DFT results

- Ga$_3$Al$_3$AsSb$_5$ (Pm), Sn replacing Ga (site 1 of 3), 1 in 6: DFT (PBEsol) (remark: doubtful) substitution energy 0.8 eV
- TaNb2C3 (C2/m), P substituting for C (site 1 of 2), 1 in 18: DFT (r2SCAN) substitution energy 1.7 eV
- Zn$_7$Ga$_3$ (P$\bar{1}$), neutral Ga antisite on the Zn site (site 3 of 4), 30-atom cell: HISS density of states within about 0.4 eV of the Fermi level 0.213 states/eV per atom
- ZrPdNiSn (F$\bar{4}$3m), neutral Zr vacancy, 32-atom cell: DFT (PBEsol) density of states within about 0.4 eV of the Fermi level 0.550 states/eV per atom
- ZrTiPt$_2$Si$_2$ (R3m), neutral Si vacancy (10-fold site), 24-atom cell, from the pure elements: DFT (PBEsol) formation energy 3.9 eV
- ordered Bi$_2$S$_{1.5}$Te$_{1.5}$ (Cm), neutral Te antisite on the Bi site (site 3 of 4), 30-atom cell: DFT-LDA (remark: doubtful) net spin moment of the cell 0.457 μB, largest spin moment on one atom 0.074 μB
- Cr3Si-type V$_3$Pt: r2SCAN+rVV10 density of states within about 0.4 eV of the Fermi level 1.142 states/eV per atom
- Nb$_{12}$Pd$_3$In (Pmmm), neutral Nb vacancy (site 4 of 5), 32-atom cell: r2SCAN+SOC density of states within about 0.4 eV of the Fermi level 0.996 states/eV per atom
- Fe$_4$Co$_3$PtNi$_2$ (P4mm): WC density of states within about 0.2 eV of the Fermi level 0.854 states/eV per atom, spin polarisation near the Fermi level -60.30 %, largest spin moment on one atom 2.769 μB
- lisiguangite (CuPtBiS$_3$), (001) surface, 6.2 Å film: r2SCAN+D3(BJ)-ATM+SOC (remark: doubtful: it includes the strain energy of another functional's geometry) surface energy 0.5 J/m²
- SrO$_3$ (Aea2), (100) surface, 8.8 Å film: DFT (r2SCAN) ionization potential 4.3 eV
- AuBa2N (R3m): DFT (PBEsol) calculated smallest direct gap 0.893 eV
- V$_3$CrMoAl (I4/mmm): SevenNet-l3i5 (machine-learned potential) bulk modulus 209 GPa
- Cd$_3$SeTe$_2$ (Cc): r2SCAN+SOC (remark: doubtful: it includes the strain energy of another functional's geometry) formation energy -0.6 eV per atom
- Pb$_2$Si$_4$CGe$_5$ (R3): PET-OMat-S (machine-learned potential) elastic constant C44 4.19 GPa, highest zone-centre vibration of the computed cell 771.5 cm⁻¹, Poisson's ratio (Hill average) 0.427, longitudinal speed of sound in a polycrystal 3.352 km/s, transverse speed of sound in a polycrystal 1.198 km/s, elastic Debye temperature 145.8 K
- V$_4$W$_3$Mn (P4/mmm), (110) surface, 10.6 Å film: PET-OMat-S (machine-learned potential) surface energy 2.8 J/m²
- CaZn$_2$GaSi (I$\bar{4}$m2), (100) surface, 6.0 Å film: DFT (r2SCAN) surface energy 0.9 J/m²
- PtPdSi (Cm), neutral Pd vacancy (11-fold site), 27-atom cell, from the pure elements: DFT (r2SCAN) (remark: doubtful: it includes the strain energy of another functional's geometry) formation energy 1.0 eV
- Ti$_8$Sn (I4/mmm): v2-sregTM density of states within about 0.4 eV of the Fermi level 1.275 states/eV per atom
- MgCdSSe (P3m1): LAK calculated widest gap near the Fermi level 2.025 eV, calculated gap between filled and empty levels 2.025 eV
- TiNbO$_4$ (Pmma): DFT (r2SCAN) lattice constant a 3.910 Å, lattice constant b 6.252 Å, lattice constant c 8.936 Å
- Ni$_2$CuAl$_4$ (R3m), (11$\bar{2}$0) surface, 4.1 Å film: hybrid DFT (HSE06) work function 4.3 eV
- ordered GaP$_{0.6}$As$_{0.4}$ (Imm2), (010) surface, 9.8 Å film: hybrid DFT (HSE06) electron affinity 4.0 eV
- La$_2$Sc$_2$N$_2$O$_3$ (Cm): DFT (r2SCAN) mean electron effective mass 1.06 electron masses